Calculated properties

We ran r²SCAN on amorphous Al23.4Ta8.7Mg5.6O62.3 (remark: a learned potential made the glass) and found that its static dielectric constant is 11.413.
We ran r²SCAN on amorphous Sn21.3In6.6W4.9O67.2 (remark: a learned potential made the glass) and found that its static dielectric constant is 14.319.
When amorphous Al21.6P8.9Si5O64.5 is calculated with r²SCAN (remark: a learned potential made the glass), the static dielectric constant is 5.653.
We ran r²SCAN on amorphous Si36Al4.9O18.3N40.7 (remark: a learned potential made the glass) and found that its static dielectric constant is 7.902.
We ran r²SCAN on amorphous Hf91Zr9 oxynitride with 47% N (remark: a learned potential made the glass) and found that its static dielectric constant is 24.098.
When amorphous Hf17.6Al13.2Si5.9O56.3N7 is calculated with r²SCAN (remark: a learned potential made the glass), the static dielectric constant is 13.639.
When amorphous Sn18.9Ga14.1Zn4.1O63 is calculated with r²SCAN (remark: a learned potential made the glass), the static dielectric constant is 12.979.
We ran r²SCAN on amorphous Ta17.4Ge13.1O69.6 (remark: a learned potential made the glass) and found that its static dielectric constant is 12.451.
When amorphous Zr14.9Hf12La9.5O54.7N8.9 is calculated with r²SCAN (remark: a learned potential made the glass), the static dielectric constant is 24.768.
When amorphous In26.4Hf11.3O62.3 is calculated with r²SCAN (remark: a learned potential made the glass), the static dielectric constant is 17.521.
When amorphous Zr20.7Ti12.7O66.7 is calculated with r²SCAN (remark: a learned potential made the glass), the static dielectric constant is 25.133.
When amorphous Al54Mg37Si9 oxide is calculated with r²SCAN (remark: a learned potential made the glass), the static dielectric constant is 8.795.